Within HSE06+D3(BJ), a (11-20)-oriented In2Ga3PAs4 surface [#160] (d_slab = 6.1 Å) is found to have a calculated band gap of 1.00 eV.